Computed values

PET-OMat-S (machine-learned potential) gives La2SbSe in Fd-3m, No. 227 a volume of 31.7 Å³/atom.
DFT (LDA) predicts that Ba4AsS3 in Pm-3m, No. 221 has a density of states within about 0.2 eV of the Fermi level of 0.520 states/eV per atom.
DFT-r2SCAN predicts that LaGa2 in P6/mmm, No. 191 (under uniaxial strain of +2% in the [1-100] direction, other dimensions fixed) has a mean distance to the nearest neighbour of 2.782 Å, a shortest distance from Ga to its first shell of neighbours of 2.496 Å and a longest distance from Ga to its first shell of neighbours of 2.520 Å.
rSCAN gives CaZrP2O8 in C2/m, No. 12 a theoretical smallest direct gap of 4.370 eV.
MACE-MPA-0+D3(BJ) (machine-learned potential) predicts that Zr4N2O5 in I4cm, No. 108 ((110)-plane biaxial strain: +1%) has an energy relative to the unstrained cell of 2.651 meV/atom and a mean in-plane stress, positive in tension of 3.447 GPa.
HSE06+D3 predicts that C20H16Br2 in P-1, No. 2 ((001) plane strained biaxially by +1.6%, remaining dimensions unchanged) has a mean distance to the nearest neighbour of 1.180 Å, a shortest distance from H to its first shell of neighbours of 1.083 Å and a longest distance from H to its first shell of neighbours of 1.087 Å.
DFT-HSE06 gives GaAl3BN5 in Cm, No. 8 a formation energy of -1.14 eV/atom.
DFT-PBEsol predicts that β-Y2NCl3 has an electron effective mass of 1.40 m_e.
DFT-PBEsol gives Co2NiGe3 in P4/mmm a magnetic moment of 0.21 μB/atom.
MACE-MPA-0 (machine-learned potential) predicts that Zr3Co3Zn2Hg in Ama2, No. 40 (ordered Pm structure with 67% unlike-atom pairs) has a shear modulus (Hill average) of 41.90 GPa, a Young's modulus (Hill average) of 113.5 GPa, a highest zone-centre vibration of the computed cell of 229.9 cm⁻¹, an energy relative to the Amm2 order with 33% unlike pairs of 15.07 meV/atom, a Poisson's ratio (Hill average) of 0.354 and a longitudinal speed of sound in a polycrystal of 4.579 km/s.
optB88-vdW gives GeCO4 in I-4, No. 82 (remark: doubtful) a hole mass (harmonic mean over directions) of 3.026 m_e.
MACE-MPA-0+D3(BJ) (machine-learned potential) gives ZnGe2O5 in P-1, No. 2 a lowest optical phonon at the zone centre (negative if imaginary) of 91.14 cm⁻¹.
DFT-r2SCAN gives KC2N2I in C2/m, No. 12 a lattice constant a of 7.376 Å, a lattice constant b of 4.527 Å, a lattice constant c of 9.013 Å, a density of 2.409 g/cm³, a mean distance to the nearest neighbour of 1.633 Å and a β of the conventional cell of 93.20 °.
rev-vdW-DF2 gives GaBiS in R-3m, No. 166 a volume of 24.3 Å³/atom.
MACE-MPA-0 (machine-learned potential) predicts that Sr12Ag2InGa in Cmmm, No. 65 has a lowest optical phonon at the zone centre (negative if imaginary) of 20.61 cm⁻¹.
DFT-PBEsol predicts that La2Pd2Au3 in C2/m (+0.75% biaxial strain in the (010) plane) has a volume of 21.0 Å³/atom.